Simulation summary

clean (10-10) surface of ruthenium, recoil ejection of Ru from the surface, PKA: outermost Ru, 8 Ru-Ru bonds to the surface, recoil energy 11.24 eV at polar angle 25° from the outward normal, random unblocked azimuth, 0.92 nm² cell, 0 K, single MD trajectory / r2SCAN molecular dynamics / backward pull on the Ru atom 12.9 fs into the trajectory 2.31 eV/Å / backward pull on the Ru atom 25.44 fs into the trajectory 2.63 eV/Å / backward pull on the Ru atom 41.23 fs into the trajectory 3.05 eV/Å / backward pull on the Ru atom 56.03 fs into the trajectory 2.84 eV/Å / backward pull on the Ru atom 75 fs into the trajectory 2.26 eV/Å / backward pull on the Ru atom 98.89 fs into the trajectory 1.61 eV/Å
Ge (Fd-3m), Te on Ge's site at the Lomer edge dislocation, Burgers vector 1/2⟨110⟩, line along ⟨110⟩, glide plane (001), core structure: 5/7 ring, one defect per 16.1 Å of line / r2SCAN (remark: the crystal between the cell's cores is strongly sheared) / distance between Te and its closest neighboring atom at the core, charge +1 2.76 Å / Löwdin atomic charge of Te at the dislocation core (defect charge state +1) 0.24 e / m_Hirshfeld(Te) at the dislocation core, q = +1 0.04 μB / core-centre distance of the minimum-energy site, charge +1 2.8 Å / excess Voronoi volume, in the undecorated dislocation core, of the lowest-energy site for defect charge +1 22.3 %